## diamond cubic elemental silicon, substitutional sulfur next to chlorine at an interstitial site, net spin 0 μB at charge +1 and 1 μB at charge 0
DFT (r2SCAN) results
remark: it has rearranged away from the named sites; from an extrapolated curve; such values missed their lab check
relaxation energy in charge state 0, from the equilibrium geometry of charge state +1: 0.21 eV